First-principles data

Task: estimate the DFT (r2SCAN) result for Rb₆O₂Te in Fm3̄m, #225.
Answer: density 3.22 g/cm³, energy above competing phases 87 meV/atom and cohesive energy 2.42 eV/atom

Q: What does DFT (r2SCAN) give for Co₃Ni₂ in R3̄m, #166?
A: The density is 9.17 g/cm³, the energy above competing phases is 31 meV/atom, the cohesive energy is 4.69 eV/atom and the states at Fermi level is 0.89 per eV per atom.